Simulation summary

cubic Ni4CrY (F-43m, #216) by rMS-RPBEl => mean atomic volume 13.8 Å^3/atom
Nb5W4Cr (P4/mmm) by SevenNet-l3i5 (machine-learned potential) => modulus of rigidity (Hill average) 48.36 GPa, aggregate Young's modulus Y (VRH) 136.0 GPa, elastic constant C11 316.6 GPa, elastic constant C12 207.1 GPa, elastic constant C13 206.7 GPa, elastic constant C33 301.0 GPa
orthorhombic Pb3Sn (Pmmn, #59) by LDA => D(E) averaged from about 0.2 eV below to about 0.2 eV above E_F 0.244 states/eV per atom
PdPtFeTe6 (P312) by BLYP => net magnetization 0.07 μB/atom